HSE06 hybrid DFT predicts that S on Si's site in diamond cubic Si [Fd-3m] (charge +1, spin 1/2, about Td symmetry, nucleus: Si with 4 Si at 2.34 to 2.37 Å, 2.34 Å from the atom with the most spin, mean of 12 alike) (remark: the isotropic part lacks core polarization) has a ²⁹Si principal hyperfine coupling constant (smallest in magnitude) of 5.32 MHz, an intermediate-magnitude principal value of the ²⁹Si hyperfine tensor of 5.37 MHz and a largest-magnitude principal value of the ²⁹Si hyperfine tensor of 5.83 MHz.

HSE06 hybrid DFT gives the Re_Si defect in 4H-carborundum (4H polytype, charge +2, spin 1/2, on the quasi-cubic site of Si, about C1 symmetry, nucleus: Si with 4 C at 1.86 to 1.92 Å, 3.15 Å from the atom with the most spin, mean of 2 alike) (remark: the isotropic part lacks core polarization) a ²⁹Si principal hyperfine coupling constant (smallest in magnitude) of -22.2 MHz, an intermediate-magnitude principal value of the ²⁹Si hyperfine tensor of -22.5 MHz and a largest-magnitude principal value of the ²⁹Si hyperfine tensor of -30.6 MHz.